First-principles data

scalar-relativistic Hartree-Fock gives a pair of neutral Al and Ge atoms in vacuum (head-on approach along the lowest potential curve found, at the stated c.m. energy) (remark: not checked against measurements) a minimum internuclear distance at a collision energy of 1000 eV of 0.4681 angstrom and a minimum internuclear distance at a collision energy of 3000 eV of 0.3109 angstrom.
RPBE//r2SCAN+rVV10 predicts that the reaction N(surface) + 1/2 O2(g) → O(surface) + 1/2 N2(g) on initially bare cubic TaN(100), after replacing 2.6 N per nm² by O (periodic surface cell, 0.77 nm² in area) (remark: not checked against measurements; a rebuilt layer, which a real surface needn't reach; r2SCAN+rVV10's magnetism here may be an artefact; the starting surface has a lower form) has a mean differential reaction energy over the range from zero to this coverage of -3.24 eV.
transition-state theory on HSE06-D3(BJ)//r2SCAN+rVV10 predicts that the etch step (*Si)SiH3 + HF(g) → *SiH + SiH3F(g) (HF breaking the last Si-Si back bond) on mono-H-terminated Si(111), one H per top-layer Si (periodic surface cell, 1.15 nm² in area) (remark: r2SCAN+rVV10 missed its lab check on barriers) has a log10 of the reaction rate per free site (s⁻¹) from the gas at 1 Torr and 25 °C of -20.8, a log10 of the reaction rate per free site (s⁻¹) from the gas at 1 Torr and 250 °C of -10.8, a log10 of the reaction rate per free site (s⁻¹) from the gas at 1 Torr and 600 °C of -5.3 and a log10 of the unimolecular rate constant in s⁻¹ at 25 °C, adsorbed state to transition state of -13.9.
scalar-relativistic Hartree-Fock predicts that a pair of neutral Si and Ag atoms in vacuum (lowest state found, classical two-body scattering using the repulsive portion of V(R), COM collision energy) (remark: not checked against measurements) has a MTCS at 100 eV of 3.68 Å², a MTCS at 300 eV of 2.31 Å², a MTCS at 1000 eV of 1.17 Å² and a MTCS at 3000 eV of 0.561 Å².
vdW-DF2 gives SnI4 on unpassivated, bare Cu(111) (coverage 1.14 per nm², reacted: split into SnI2 (on Cu) and 2 × I (on Cu), 2 I-Sn bonds opened) a shortest bond from adsorbate Sn to surface Cu of 2.78 angstrom.
r2SCAN-D4//ωB97X-D3(BJ) gives the gas-phase silylation Co(tmeda)Cl2 + Si2H6 → Co(tmeda)(SiH3)Cl + SiH3Cl (tmeda: tetramethylethylenediamine) (remark: not checked against measurements) an enthalpy of activation at 298 K relative to the separated reactants on the quartet path of 104.7 kJ mol⁻¹.
DD-PBE0 on HSE06 geometries predicts that Co on Ga's site in InGaZnO4 (P2/m) (Ga and Zn ordered in rows, charge +1, spin 3/2, about Cs symmetry, nucleus: O with 1 Co at 1.84 Å, 1 Ga at 1.93 Å and 1 Zn at 2.04 Å, 1.84 Å from the atom with the most spin, mean of 2 alike) (remark: the ground state is unsure) has a Fermi contact hyperfine coupling a_iso of ¹⁷O of -18.9 MHz, an anisotropic ¹⁷O hyperfine coupling constant b (A∥ = a + 2b) of -3.45 MHz, an eQV_zz/h at the ¹⁷O nucleus of 5.42 MHz and a spin-up minus spin-down electron count in the atom's Voronoi cell of 0.200 electrons.
r²SCAN predicts that oxygen-site carbon next to a hydrogen interstitial in monoclinic HfO2 (P21/c) (charge state -1, at the O site coordinated by 4 Hf at 2.14–2.25 Å) (remark: such values missed their lab check) has an initial-state ΔBE(O 1s) w.r.t. perfect crystal (one atom at r = 3.1 Å from defect center, 3rd highest value of 3 site types at this r) of -0.32 eV, an initial-state O 1s core-level shift (ΔBE) from pristine bulk for one atom in the shell 3.1 Å from the defect center, ranked 2nd of the shell's 3 site classes by decreasing value of -0.26 eV, an initial-state O 1s BE shift vs. pristine bulk (one atom at 3.1 Å from the defect center, highest-valued of 3 distinct environments there) of -0.20 eV, an initial-state chemical shift of the oxygen 1s binding energy for one atom 3.2 Å from the centre of the defect, referenced to the perfect lattice of -0.22 eV, an initial-state chemical shift of the oxygen 1s binding energy for one atom 4.2 Å from the centre of the defect, referenced to the perfect lattice of -0.30 eV and an initial-state chemical shift of the oxygen 1s binding energy for one atom 4.7 Å from the centre of the defect, referenced to the perfect lattice of -0.32 eV.
rev-vdW-DF2 predicts that layer of P adatoms on the Si-terminated (110) surface of Mo3Si (slab area 1.35 × 10⁻¹⁴ cm² per cell) (remark: not checked against measurements) has an average formation energy per adsorbate at a coverage of 0.7 nm⁻², relative to gas-phase PH3 and H2 of -1.32 eV, an average formation energy per adsorbate at a coverage of 3.0 nm⁻², relative to gas-phase PH3 and H2 of -1.33 eV, an average formation energy per adsorbate at a coverage of 5.9 nm⁻², relative to gas-phase PH3 and H2 of -1.07 eV, an average formation energy per adsorbate at a coverage of 8.9 nm⁻², relative to gas-phase PH3 and H2 of -0.99 eV, an average formation energy per adsorbate at a coverage of 10.3 nm⁻², relative to gas-phase PH3 and H2 of -0.89 eV and an average formation energy per adsorbate at a coverage of 11.8 nm⁻², relative to gas-phase PH3 and H2 of -0.78 eV.
ωB97X-D3(BJ) predicts that gaseous CuF(OH)⁻ (singlet, anion of: fluoro(hydroxo)copper) has a net atomic charge of copper in the Hirshfeld scheme of 0.08 e, a net atomic charge of fluorine in the Hirshfeld scheme of -0.55 e and a Hirshfeld partial charge of the OH fragment of -0.53 e.
HSE gives carbon-site boron next to carbon-site nitrogen in 4H-SiC (4H polytype, charge +1, spin 1/2, on the hexagonal site of C and the quasi-cubic site of C, about C1 symmetry, nucleus: N with 4 Si at 1.89 to 1.91 Å, part of the defect, 3.09 Å from the atom with the most spin) an isotropic hyperfine parameter A_iso of ¹⁴N of -0.20 MHz, a nitrogen-14 anisotropic hyperfine parameter (A∥ − a)/2 of 0.33 MHz, an e²Qq/h (¹⁴N) of -0.30 MHz, an asymmetry parameter of the electric-field-gradient (EFG) tensor of 0.72, a spin-up minus spin-down electron count in the atom's Voronoi cell of 0.004 electrons and an atomic p spin population ρ_p (PAW sphere) of 0.003 electrons.
r²SCAN predicts that a missing gallium atom with added H near the interface of amorphous Al2O3 on amorphous InGa3Zn2O8 (d_int = 2.2 Å (in a-InGa3Zn2O8, from interface #1)) (remark: one site in one model; the glass itself may hold the carrier; the defect moves or rebonds away from this site; includes a wider rearrangement of the stack; the same calculation in HSE06 missed its lab check) has an ε(0/-2) − E_VBM, a-InGa3Zn2O8 of 0.55 eV.
PBEsol + harmonic transition-state theory on rescaled r2SCAN geometries and vibrations gives O_i diffusion in PtAl2 (Fm-3m) (at 1 bar O2, assuming a dilute solution and no compound formation) (remark: not checked against measurements; a lower, broken-up form of the interstitial isn't counted; beyond the dilute limit, so only a formal value) a log10 P (permeability in atoms/m/s, T = 100 °C) of 36.6, a log10 P (permeability in atoms/m/s, T = 400 °C) of 28.3 and a log10 P (permeability in atoms/m/s, T = 800 °C) of 24.5.
HSE06-D3(BJ)//r2SCAN+rVV10 predicts that the reaction HfBr2* + 2 F* → Hf vacancy + HfF2Br2(g) at a top Hf atom (originally bonded to 6 F) on HfF4 (100) (periodic surface cell, 1.52 nm² in area) (remark: not checked against measurements; a state may be metastable) has a desorption energy (E_des) of the etch product of 3.06 eV.
ωB97M-V//r2SCAN+rVV10 predicts that the reaction MoOF4 → MoOF3* + F* on a-TiO2 with an OH site density of 4.1 sites/nm² (1.46 nm² of surface per supercell) (remark: r2SCAN+rVV10 missed its lab check on barriers; a lower path may exist; one patch of a glass that a learned potential made) has an activation barrier from the adsorbed state of 0.73 eV and a TS energy relative to separated reactants of -0.71 eV.
r2SCAN with HSE06 band edges gives calcium-site sodium in fluorite CaF2 (μ_i = μ_i(pure element) for every species) (remark: not checked against measurements) a formation energy with the Fermi level at midgap of 4.23 eV and a favoured charge state with the Fermi energy at the middle of the band gap of -1 e.
r2SCAN+rVV10//rev-vdW-DF2 predicts that the dissociation of adsorbed OSiO into adsorbed SiO and O on Ru(10-15) (remark: the same calculation in rev-vdW-DF2 missed its lab check) has an intrinsic activation energy of the surface step, from the adsorbed reactant of 1.33 eV.
HSE06 ΔSCF on r2SCAN geometries predicts that an O atom (neighbours Zn at 1.95 Å (which has 4 O), Zn at 2.01 Å (4 O), Zn at 2.01 Å (4 O), In at 2.19 Å (5 O)) in In-Zn-O in the amorphous phase (In:Zn at. ratio 1:5) (quenched sample no. 2, free of defects) (remark: not checked against measurements; a learned potential made the glass) has an O 1s core-level binding energy shift relative to the O average in the defect-free film of 0.08 eV.
PBE0-D3(BJ)/SMD//B3LYP-D4 with no outer waters predicts that the aqueous conversion of [La(C2H4NO2)(H2O)8]²⁺ (tricapped trigonal prismatic, singlet, ligand bound by 1 carboxyl O) to [La(C2H4NO2)(H2O)7]²⁺ (dodecahedral, singlet, ligand bound by 1 carboxyl O) (balanced by liquid water; ligand, in any protonation state: glycinate) (remark: not checked against measurements) has a standard-state Gibbs free energy change (25 °C) of -11.1 kJ mol⁻¹.
scalar-relativistic LDA predicts that a pair of neutral C and Ba atoms in vacuum (lowest state found, referenced to the free atoms) (remark: not checked against measurements) has a pair interaction energy at an interatomic distance of 0.45 Å of 933.0 eV, a pair interaction energy at an interatomic distance of 0.5 Å of 691.9 eV, a pair interaction energy at an interatomic distance of 0.6 Å of 396.1 eV, a pair interaction energy at an interatomic distance of 0.7 Å of 240.0 eV, a pair interaction energy at an interatomic distance of 0.8 Å of 151.4 eV and a pair interaction energy at an interatomic distance of 0.9 Å of 96.15 eV.
scalar-relativistic PBE0 gives a pair of neutral B and Si atoms in vacuum (head-on approach along the lowest potential curve found, at the stated c.m. energy) (remark: not checked against measurements) a minimum internuclear distance at a collision energy of 1 eV of 1.407 angstrom, a minimum internuclear distance at a collision energy of 3 eV of 1.335 angstrom, a minimum internuclear distance at a collision energy of 10 eV of 1.176 angstrom, a minimum internuclear distance at a collision energy of 30 eV of 0.933 angstrom, a minimum internuclear distance at a collision energy of 100 eV of 0.647 angstrom and a minimum internuclear distance at a collision energy of 300 eV of 0.4467 angstrom.
harmonic transition-state theory on RPBE//rev-vdW-DF2 gives the bond-breaking step that turns adsorbed BBB into adsorbed B2 plus boron adatom on Co/Si-terminated CoSi(100) (remark: the surface itself rearranges; the saddle has no imaginary mode on a rigid slab) a log10 of the backward rate constant in site⁻¹ s⁻¹ at 300 °C and unit coverages of 7.4.
ωB97X-D3(BJ) predicts that gaseous Mo(iPr)F5 (name: pentafluoro(isopropyl)molybdenum) has a maximum F-Mo-F angle of 149 degrees.
RPBE//rev-vdW-DF2 predicts that the reaction Ru(Me-amd)2(CO)* → Ru(Me-amd)2* + CO* on Ru/Si-terminated CsCl-type RuSi(110) (Me-amd: N,N'-dimethylacetamidinate) (remark: this method puts whole depositions too far uphill) has a reaction energy at infinite separation of the adsorbed species of -0.33 eV.
PBEsol (partly with r2SCAN force constants) + T-matrix and Boltzmann transport gives aluminum-site iron in B3 AlAs (neutral defect with 5 unpaired electrons, concentration 1 × 10²⁰ cm⁻³) (remark: the same calculation in r2SCAN missed its lab check; leaves out scattering by the defect's spin or reorientation) a lattice thermal conductivity κ_L at 300 K in the mass-only approximation for defect scattering of 59.0 W/mK and a κ_lat at 300 K with the defect modeled as a pure force-constant perturbation of 49.5 W/mK.
RPBE predicts that a single Cu adatom on one layer of pseudomorphic Cu on Mo(110) (remark: not checked against measurements; it's partly embedded in the top layer; the added element's arrangement is assumed) has an E_a for hopping along the fast-diffusion direction of 0.250 eV and an activation energy for adatom exchange with a surface atom of 0.281 eV.
LAK gives an oxygen vacancy in an O-excess (1.8 nm⁻²) stack of amorphous SiO2 between W(110) electrodes (at interface 2, 1.7 Å away from the last atomic plane of the electrode, bonded to 1×Si and 2×W, 8.8×10¹³ cm⁻²) (remark: one site in one model) a Bader charge transfer from defect to electrode, in electrons gained by the electrode of 0.46.
RPBE on rescaled rev-vdW-DF2 geometries gives outward diffusion of N at the Ir(111) surface (the most weakly bound atom of an adsorbed layer of 5.2 N atoms/nm² (3 per cell), with the others left on the surface, from its most stable site 2.15 to 4.3 Å deep to that up to 2.15 Å deep) (remark: not checked against measurements) an E_a (overall, without ZPE) of 1.97 eV.
rev-vdW-DF2//r2SCAN+rVV10 gives Mo(CO)6 adsorbed on a full inhibitor layer of 2,2,6,6-tetramethyl-3,5-heptanedione (enol) (bound by Hthd → C11H19O2* + ½ H2; 1.3 per nm²) on bare W(110) surface (1.48 nm² of surface per supercell) (remark: not checked against measurements; it binds more strongly between the inhibitors; its electronic state is in doubt) an adsorption energy for molecular (undissociated) adsorption, negative if favorable of -0.42 eV.
RPBE//PBE0-D3(BJ) gives the gas-phase reaction Co(CH2CHCH2)(CO)3 → Co(CO)3 + CH2CHCH2 (remark: not checked against measurements) an enthalpy change for the reaction at 298 K of 200.3 kJ mol⁻¹.
CCSD(T)//PBE0-D3(BJ) gives the gas-phase reaction Ni(Me-amd)2 → Ni(Me-amd) + Me-amd (Me-amd: N,N'-dimethylacetamidinate) (remark: not checked against measurements; the program warned about an electronic state) an enthalpy change for the reaction at 298 K of 407.0 kJ mol⁻¹.
r²SCAN predicts that a Zn atom (neighbours O at 1.98, 2.02, 2.08 and 2.24 Å; nearest metal Zn at 2.96 Å; 1.9 Å from the defect) at an O vacancy (charge +1; the missing O was bonded to 3 Zn; nearest metals Zn at 1.9 Å, Zn at 1.9 Å, Zn at 2.5 Å, Zn at 3.0 Å and Zn at 3.0 Å) in amorphous In-Ga-Zn oxide (In:Ga:Zn = 1:1:4) (remark: not checked against measurements; a learned potential made the glass; it may ionize in a larger cell; the isotropic part lacks core polarization; this form is never the stable one in HSE06) has a ⁶⁷Zn Fermi contact coupling constant of 163 MHz, a smallest-magnitude ⁶⁷Zn A-tensor principal component of 156 MHz, a principal ⁶⁷Zn hyperfine coupling constant of intermediate magnitude of 158 MHz and a zinc-67 principal hyperfine parameter A of largest magnitude of 174 MHz.